Simulation summary

- transition state for gas-phase ligand exchange between MoO2I2 and TiCl4 to give MoO2ClI and TiCl3I, singlet path, step 2 of 2: ωB97X-D3(BJ) Ti–I distance (bond formed in the reaction) 2.55 Å, Mayer bond order for the titanium–iodine bond established in the course of the reaction 1.10